Cl(ads) on Al₃Ta(110) (Al termination, I precoverage 4.3 nm⁻²) (A = 1.4 nm²) was studied in r2SCAN+rVV10//rev-vdW-DF2 (remark: the same calculation in rev-vdW-DF2 missed its lab check on clean surfaces), where its binding energy to the surface (negative if bound) equals -3.36 eV and its ΔΔE_ads vs. clean surface (positive = weaker binding) equals 0.56 eV. Hf(NMe2)4 adsorbed on AlN(0001), with OH on three in four of the top Al atoms and H2O on the rest (1.00 intact molecules per nm²) was studied in ωB97M-V//r2SCAN+rVV10 (remark: not checked against measurements; the slab has an unscreened polarization field; the surface is metastable, as it has a lower form; at best metastable, as a reacted form is lower in r2SCAN+rVV10), where its ΔE_ads (negative means binding) equals -1.18 eV. Within HSE06-D3//r2SCAN+rVV10, MgCp2 adsorbed on hydroxylated bixbyite In2O3(111), with 3.4 bridging OH per nm² (coverage 0.56 per nm², intact) (remark: not checked against measurements; partly dissociated, with a bond stretched by over 18%; a bond of the surface opens) is found to have a ΔE_ads (negative means binding) of -1.61 eV. Within r2SCAN+rVV10//rev-vdW-DF2, N2 adsorbed on Rh(111) precovered with 3.0 CH2CHCH2 per nm² (1.01 nm² cell) (remark: the same calculation in rev-vdW-DF2 missed its lab check on clean surfaces; the slab's lower magnetic state isn't used) is found to have a binding energy to the surface (negative if bound) of -0.73 eV and a ΔΔE_ads vs. clean surface (positive = weaker binding) of 0.03 eV.